Calculated properties

ordered LiAl$_{0.25}$Ga$_{0.75}$O$_{2}$ (C2); LDA (remark: doubtful: it includes the strain energy of another functional's geometry); alloy formation enthalpy from the P41212 parent compounds LiAlO$_{2}$ and LiGaO$_{2}$ 2.642 meV atom⁻¹